| Formula | System | Method | Remark | Result |
|---|---|---|---|---|
| an isolated pair of neutral Rh and Te atoms | lowest electronic state found, head-on collision, by centre-of-mass energy | scalar-relativistic ωB97M-V | not checked against measurements | classical turning point at 1000 eV 0.715 angstrom; classical turning point at 3000 eV 0.516 angstrom |
| neutral Mg atom interacting with a neutral Xe atom in vacuum | lowest-energy state found, zero impact parameter, as a function of c.m. collision energy | scalar-relativistic CCSD(T) | not checked against measurements | classical turning point at 1 eV 2.648 angstrom; classical turning point at 3 eV 2.197 angstrom; classical turning point at 10 eV 1.780 angstrom; classical turning point at 30 eV 1.426 angstrom; classical turning point at 100 eV 1.052 angstrom; classical turning point at 300 eV 0.789 angstrom |
| an isolated pair of neutral Be and Ba atoms | lowest electronic state found, head-on collision, by centre-of-mass energy | scalar-relativistic LDA | not checked against measurements | classical turning point at 1 eV 2.118 angstrom; classical turning point at 3 eV 1.832 angstrom; classical turning point at 10 eV 1.468 angstrom; classical turning point at 30 eV 1.172 angstrom; classical turning point at 100 eV 0.850 angstrom; classical turning point at 300 eV 0.602 angstrom |
| neutral Sc atom interacting with a neutral Zn atom in vacuum | lowest-energy state found, zero impact parameter, as a function of c.m. collision energy | scalar-relativistic Hartree-Fock | not checked against measurements | classical turning point at 3 eV 2.067 angstrom; classical turning point at 10 eV 1.626 angstrom; classical turning point at 30 eV 1.288 angstrom; classical turning point at 100 eV 0.975 angstrom; classical turning point at 300 eV 0.726 angstrom; classical turning point at 1000 eV 0.519 angstrom |
| neutral N atom interacting with a neutral Se atom in vacuum | lowest-energy state found, zero impact parameter, as a function of c.m. collision energy | scalar-relativistic LDA | not checked against measurements | classical turning point at 1000 eV 0.3926 angstrom; classical turning point at 3000 eV 0.2472 angstrom |
| neutral Ca atom interacting with a neutral Ta atom in vacuum | lowest-energy state found, zero impact parameter, as a function of c.m. collision energy | scalar-relativistic LDA | not checked against measurements; lacks spin-orbit coupling, which matters here | classical turning point at 1 eV 1.909 angstrom; classical turning point at 3 eV 1.767 angstrom; classical turning point at 10 eV 1.568 angstrom; classical turning point at 30 eV 1.341 angstrom; classical turning point at 100 eV 1.069 angstrom |
| an isolated pair of neutral Cu and Zr atoms | lowest electronic state found, head-on collision, by centre-of-mass energy | scalar-relativistic LDA | not checked against measurements | classical turning point at 1000 eV 0.602 angstrom; classical turning point at 3000 eV 0.4223 angstrom |
| pair of neutral Ir atoms in vacuum | lowest-energy state found, zero impact parameter, as a function of c.m. collision energy | scalar-relativistic PBE0 | not checked against measurements; lacks spin-orbit coupling, which matters here | classical turning point at 1 eV 1.798 angstrom; classical turning point at 3 eV 1.738 angstrom; classical turning point at 10 eV 1.613 angstrom; classical turning point at 30 eV 1.443 angstrom; classical turning point at 100 eV 1.221 angstrom; classical turning point at 300 eV 1.005 angstrom |